a-SiO$_{2}$ (4.1 Si-CH$_{3}$/nm²), O atom (in O4Ru; bonded to Ru, and to C of the surface) of reacted RuO4 (turned into CH3O4Ru (with CH3 from the slab, on Si)), adsorbed at an areal density of 0.69/nm² | PBEsol ΔSCF on r²SCAN+rVV10 geometries (remark: its lab check passed, but had no case like this; one small patch, and a learned potential made the glass; other products may be lower; less sure, as electrons probably drifted into a level that the hole pulls down) | E$_{B}$(O 1s) (adsorbate-free surface E$_{vac}$ = 0, calibrated to one experimental line) 537.69 eV | O 1s binding energy shift relative to the substrate peak 0.39 eV